At the r2SCAN ΔSCF on r2SCAN+rVV10 geometries level, a surface Al atom (bonded to 6 Ru and 3 Al, and to Cl of the adsorbate; level with the adsorbate-free surface's top heavy atom) beside reacted SiCl4 (split into Cl2Si (on Ru) and 2 × Cl (on Al and Ru)) on clean RuAl(110) surface (adsorbate coverage of 1.00 per nm²) (remark: its lab check passed, but had no case like this; other products may be lower) shows a binding energy offset of the aluminum 2p3/2 photoemission peak from the substrate's own peak of 0.75 eV, an initial-state Al 2p3/2 chemical shift referenced to the substrate signal of 0.83 eV and a core-hole screening contribution to the Al 2p3/2 BE shift relative to the substrate signal of -0.08 eV.